## Ti2AlN (P63/mmc), Be migration by the interstitial mechanism
r2SCAN results
magnetic moment of Be (in the lowest state): 0 μB
relaxation volume (in the lowest state): 4.1 Å³
shortest Be-Al distance (in the lowest state): 2.15 Å
shortest Be-Ti distance (in the lowest state): 2.73 Å